First-principles data

Calculations on a self-trapped electron polaron in rhombohedral SmNa3Br6 in R-3 with r2SCAN+rVV10 yield a trapping energy of 0.51 eV, a level below conduction band of 1.23 eV and a distortion energy of 0.72 eV.
Calculations on the neutral Al vacancy in tetragonal AlNb2 in P42/mnm (Wyckoff 2a, (x, y, z) = (0, 0, 0), Al-rich chemical potentials) with r²SCAN yield a defect formation energy of 3.59 eV.
Calculations on As and Zn on each other's sites in ZnAs in Pbca (charge: 0) with r²SCAN yield an energy to exchange two nearby atoms of 2.20 eV.
With r2SCAN+rVV10 with HSE06 band edges, we obtain for a N atom occupying a Se lattice site in tetragonal In3AgP2Se2 in P-4m2 a zero phonon line (hole capture at charge -1) of 0.65 eV, a relaxation energy (hole capture at charge -1) of 0.11 eV, an emission peak if radiative (hole capture at charge -1) of 0.53 eV and an emission width at 300 K (hole capture at charge -1) of 0.18 eV.